DFT results

- hydroxylated α-cristobalite SiO2(101) (single silanols, 4.9 OH/nm²), band of the bend of OH bonded to Si (the lower in wavenumber of 2 such; 2 modes per cell) at the reacting site after the step Hf-O-H* + HfCl4 → Hf-O-HfCl3* + HCl (earlier: HfCl4 binds at O-H and loses Cl as HCl, then H2O replaces the grafted group's Cl with OH, releasing HCl (three times)), 1.6 nm² cell: DFT-PBEsol (remark: not checked against measurements; the product may have lower forms; less sure, as it couples to atoms that were held; rough, from few k-points) IR intensity per cell summed over both in-plane directions 53 km/mol
- fully H-covered Si(111) surface (one terminal H per first-layer Si), band of the skeletal bend at Mo bonded to Cl, two O and Si (mixed with the motion of the slab's own bonds; Mo-Cl stretch of Cl bonded to Mo; one mode per cell) at the reacting site after the step Si-H* + MoO2Cl2 → Si-MoO2Cl* + HCl, 1.2 nm² cell: DFT-PBEsol (remark: not checked against measurements; the product may have lower forms; less sure, as it couples to atoms that were held; rough, from few k-points) IR intensity per cell summed over both in-plane directions 1.4 km/mol